Computed values

Compound  Symmetry  System  Theory  Remark  Result
SrCuBi  P$\bar{6}$m2  (11$\bar{2}$0)-oriented surface, 9.1 Å thin film  DFT-PBEsol  -  DOS near E$_F$ (about ±0.2 eV) 0.208 states/eV per atom
TaVWSi6  Fmm2  (110) surface, 7.9 Å film  DFT-r2SCAN  -  DOS near E$_F$ (about ±0.2 eV) 0.440 states/eV per atom
Hf2ZrN  Pnna  (100) surface, 11.1 Å film  DFT-PBEsol  -  DOS near E$_F$ (about ±0.2 eV) 0.951 states/eV per atom
PtSi  -  (100) film, about 8 Å thick  DFT-r2SCAN  -  DOS near E$_F$ (about ±0.2 eV) 0.329 states/eV per atom
Fe$_3$Pt$_2$Pd  P4/mmm  -  DFT-r2SCAN  -  DOS near E$_F$ (about ±0.2 eV) 0.574 states/eV per atom; spin polarization ratio near the Fermi energy -52.69 %; highest spin magnetic moment among all atomic sites 3.178 μB
Ta$_2$RuPt  I4/mmm  -  MS0  -  DOS near E$_F$ (about ±0.2 eV) 0.645 states/eV per atom; mean Fermi velocity ⟨v$_F$⟩ 5.841 10⁵ m/s
RuIr$_4$  I4/m  (100)-oriented surface, 9.0 Å thin film  DFT-HSE06  -  DOS near E$_F$ (about ±0.2 eV) 0.961 states/eV per atom
AgCu$_3$  -  (110) thin film, ~8 Å thick ({100} of the parent cubic lattice), outermost Ag replaced by Pt  DFT-PBEsol  doubtful  DOS near E$_F$ (about ±0.2 eV) 0.295 states/eV per atom
Au5Cu2  C2/c  (001) surface, 7.3 Å film  DFT-r2SCAN  doubtful: the cells may differ in a second way, such as a distortion that only some of them made, so their differences needn't come from the stated change  DOS near E$_F$ (about ±0.2 eV) 0.303 states/eV per atom
Ge$_3$Se$_4$  C2/m  -  DFT-PBEsol  -  DOS near E$_F$ (about ±0.2 eV) 0.345 states/eV per atom
Ti$_2$Cr  I4/mmm  (101)-oriented surface, 5.8 Å thin film  DFT-PBEsol  -  DOS near E$_F$ (about ±0.2 eV) 1.412 states/eV per atom
YInSn  P3m1  (11-20) surface, 9.1 Å film  DFT-PBEsol  doubtful  DOS near E$_F$ (about ±0.2 eV) 0.281 states/eV per atom
ZrTi3Te8  R-3m  sheet, 1 layer  mTASK  doubtful  DOS near E$_F$ (about ±0.2 eV) 0.207 states/eV per atom
Pd2Ni2Zn3  R-3m  (10-11) surface, 10.5 Å film  HSEsol  -  DOS near E$_F$ (about ±0.2 eV) 0.268 states/eV per atom
HfTi$_2$Se$_6$  P$\bar{3}$1m  two-dimensional (2D) nanosheet, 1-layer  DFT (LDA)  -  DOS near E$_F$ (about ±0.2 eV) 0.317 states/eV per atom
Ir2CoAl  P3m1  (11-20) surface, 8.1 Å film  DFT-HSE06  -  DOS near E$_F$ (about ±0.2 eV) 0.381 states/eV per atom; spin polarization ratio near the Fermi energy 30.75 %; highest spin magnetic moment among all atomic sites 2.184 μB
CaPdAs2  Cmcm  -  BLYP  -  DOS near E$_F$ (about ±0.2 eV) 0.357 states/eV per atom
CaLaPdAu  F$\bar{4}$3m  (110)-oriented surface, 12.7 Å thin film  r2SCAN+SOC  doubtful  DOS near E$_F$ (about ±0.2 eV) 0.708 states/eV per atom
Rh$_2$ZnGe  P4/mmm  (110)-oriented surface, 8.5 Å thin film  r2SCAN+D3(BJ)-ATM  doubtful  DOS near E$_F$ (about ±0.2 eV) 0.411 states/eV per atom
Ir$_2$CoZn  -  (100) thin film, around 9 Å in thickness  optPBE-vdW  -  DOS near E$_F$ (about ±0.2 eV) 1.168 states/eV per atom; spin polarization ratio near the Fermi energy -13.76 %; highest spin magnetic moment among all atomic sites 1.395 μB
SrLaAuGe  F$\bar{4}$3m  -  r2SCAN+SOC  -  DOS near E$_F$ (about ±0.2 eV) 0.132 states/eV per atom
Ta$_5$W$_4$Pt  P4/mmm  (110)-oriented surface, 9.1 Å thin film  SG4  -  DOS near E$_F$ (about ±0.2 eV) 0.735 states/eV per atom
Pd$_8$AuIn$_2$  Immm  (010)-oriented surface, 10.6 Å thin film  r2SCAN+SOC  -  DOS near E$_F$ (about ±0.2 eV) 0.653 states/eV per atom
Zr5Zn  P4/mmm  -  DFT-HSE06  -  DOS near E$_F$ (about ±0.2 eV) 1.014 states/eV per atom
La3Pd2Ag  R-3c  (11-20) surface, 3.8 Å film  DFT-HSE06  doubtful: the cell's symmetry or starting geometry may have kept it from a lower structure  DOS near E$_F$ (about ±0.2 eV) 0.633 states/eV per atom
Mg4In3  P63/m  (0001) surface, 10.6 Å film  DFT-r2SCAN  doubtful  DOS near E$_F$ (about ±0.2 eV) 0.282 states/eV per atom
Nb$_2$MoNi  P4/mmm  (110)-oriented surface, 4.5 Å thin film  DFT-HSE06  -  DOS near E$_F$ (about ±0.2 eV) 0.554 states/eV per atom
Y$_3$Au$_2$Ag$_3$  P$\bar{6}$2m  (10$\bar{1}$0)-oriented surface, 12.8 Å thin film  TM  -  DOS near E$_F$ (about ±0.2 eV) 0.833 states/eV per atom
PdAu  Pmma  (100)-oriented surface, 7.0 Å thin film  DFT-PBEsol  -  DOS near E$_F$ (about ±0.2 eV) 0.948 states/eV per atom
Mg$_3$Ir$_2$Ag  -  (110) thin film, thickness t ≈ 11 Å (ordered-cell indices), Au substitution at the outermost Ag sites  WC  -  DOS near E$_F$ (about ±0.2 eV) 0.471 states/eV per atom
TiVMo2N4  P-6m2  -  TM  -  DOS near E$_F$ (about ±0.2 eV) 0.406 states/eV per atom
IrRh$_2$Co$_4$  C2/m  (100)-oriented surface, 12.7 Å thin film  DFT-HSE06  -  DOS near E$_F$ (about ±0.2 eV) 0.403 states/eV per atom; spin polarization ratio near the Fermi energy -29.08 %; highest spin magnetic moment among all atomic sites 2.335 μB